low quartz (SiO₂), N_O–Hᵢ, q = +1, S = 1/2, approximately C1 symmetry by PBEsol on HSE06 geometries → total hydrogen spin population 0.04 electrons, total nitrogen spin population 0.66 electrons, total oxygen spin population 0.31 electrons, total silicon spin population -0.01 electrons
zincite (ZnO), Vac_Zn–Hᵢ, charge state +1, S = 1, approximately Cs symmetry by hybrid DFT (HSE06) → total hydrogen spin population 0.00 electrons, total oxygen spin population 1.96 electrons, total zinc spin population 0.04 electrons
baddeleyite-type HfO₂, La_Hf–Hᵢ, q = -1, S = 1/2, approximately C1 symmetry by DD-PBE0 on HSE06 geometries (remark: this charge is never the stable one) → total hydrogen spin population 0.01 electrons, total hafnium spin population 0.64 electrons, total lanthanum spin population 0.00 electrons, total oxygen spin population 0.35 electrons
β-Si₃N₄, Vac_N–Hᵢ, +1 charge state, spin-1/2, at the N site with 3 Si neighbors at an average distance of 1.73 Å, near-Cs symmetry by hybrid DFT (HSE06) (remark: this charge is never the stable one) → total hydrogen spin population 0.21 electrons, total nitrogen spin population 0.29 electrons, total silicon spin population 0.49 electrons
HfSiO₄ in #141, Vac_O–Hᵢ, charge state 0, total spin 1/2, point group approx. Cs by DD-PBE0 on HSE06 geometries (remark: this charge is never the stable one) → total hydrogen spin population 0.21 electrons, total hafnium spin population 0.51 electrons, total oxygen spin population 0.20 electrons, total silicon spin population 0.08 electrons
Si2N2O in Cmc21, interstitial H, charge 0, spin 1/2, about Cs symmetry by PBEsol on HSE06 geometries (remark: this charge is never the stable one) → total hydrogen spin population 0.82 electrons, total nitrogen spin population 0.10 electrons, total oxygen spin population 0.07 electrons, total silicon spin population 0.01 electrons